Calculated properties

DD-RSH-CAM predicts that an Y atom occupying a Ga lattice site (Y_{Ga}) in ordered Ga0.25Al0.75P (P-43m, No. 215) (an ordered alloy) has a nearest-neighbour Y–P distance, charge state 0 of 2.64 Å and a Δr(Y) from the lattice site, q = 0 of 0.03 Å.